Calculated properties

AgCu4Sr2Sb3 [P-4m2, tetragonal] by HSE06 → calculated band gap with spin-orbit coupling 0.00 eV
C8H13N3O5 [P21, monoclinic] by r2SCAN+rVV10 shifted to the HSE06 gap → refractive index at 589 nm (at 34° from c) 1.60, refractive index at 589 nm (along b) 1.61, refractive index at 589 nm (at 17° from a) 1.67
CuLuCaSeS2 [Cmcm, orthorhombic] by r2SCAN → volume 21 Å³ per atom
Mn6LuGe6 [P6/mmm, hexagonal] by r2SCAN → interband ε2 (0.5 eV) 58, interband ε2 (0.75 eV) 33, interband ε2 (1 eV) 32, interband ε2 (1.25 eV) 30, interband ε2 (1.5 eV) 28, interband ε2 (2 eV) 25